[RPBE] nickel monoaluminide [Pm3̄m], under uniaxial tension along [210], all other stress components relaxed (remark: not checked against measurements; in r2SCAN an instability sets in before the peak): engineering tensile strain at peak stress = 37.5 %
[RPBE] silicon(IV) oxide [P4₁2₁2], α-cristobalite, uniaxial tension along [110], other stresses relaxed (remark: not checked against measurements; in r2SCAN an instability sets in before the peak; the crystal gives way abruptly): engineering tensile strain at peak stress = 48.8 %